{"formula": "intermetallic Zr2TiGa2(100)", "sg": "P4/mbm", "case": "10.5 Å thick", "xc": "PBEsol", "density of states within about 0.2 eV of the Fermi level [states/eV per atom]": 1.120, "spin polarisation near the Fermi level [%]": 7.14, "largest spin moment on one atom [μB]": 0.853}